HSE06 ΔSCF on r2SCAN+rVV10 geometries gives a surface Ga atom (bonded to 5 O and F; 2.9 Å below the adsorbate-free surface's top heavy atom) beside reacted SiMe3Cl (split into C3H9Si (on F) and Cl (on Ga)) on fluorinated β-Ga2O3(010), with 2.9 terminal F and 8.7 bridging F per nm² (coverage 0.73 per nm²) (remark: its lab check passed, but had no case like this; the surface is metastable, as it has a lower form; other products may be lower) a XPS chemical shift of Ga 2p3/2 from the substrate component of 0.02 eV.
r2SCAN ΔSCF on r2SCAN+rVV10 geometries predicts that a surface Ga atom (bonded to 3 As, and to Cl and Zr of the adsorbate; 0.6 Å below the adsorbate-free surface's top heavy atom) beside intact adsorbed ZrCl4 on bare (110) face of GaAs (coverage = 0.74/nm2) (remark: its lab check passed, but had no case like this) has a XPS chemical shift of Ga 2p3/2 from the substrate component of 0.29 eV, a Ga 2p3/2 XPS shift due to initial-state effects, measured from the substrate's own peak of 0.07 eV and a final-state contribution to the Ga 2p3/2 core-level shift relative to the substrate peak of 0.22 eV.
HSE06 ΔSCF on r2SCAN+rVV10 geometries gives a Ga atom (in C2H6Ga; bonded to 2 C, and to Cl of the surface) of reacted GaMe3 (split into C2H6ClGa (with Cl from the slab, with no bond to the surface) and CH3 (on Si)) on (101) face of alpha-cristobalite (SiO2) bearing 4.9 chlorine atoms per square nanometer (coverage = 0.61/nm2) (remark: not checked against measurements; other products may be lower) a XPS shift ΔEB of Ga 2p3/2 relative to Ga with 3 C neighbours in trimethylgallium vapour of 0.33 eV.
PBEsol ΔSCF on r2SCAN+rVV10 geometries gives a surface Ga atom (bonded to 3 N, and to Cl of the adsorbate; level with the adsorbate-free surface's top heavy atom; one of 2 alike) beside intact adsorbed AlCl3 on bare (10-10) face of GaN (coverage = 1.01/nm2) (remark: its lab check passed, but had no case like this; at best metastable, as a reacted form is lower) a XPS chemical shift of Ga 2p3/2 from the substrate component of 0.28 eV.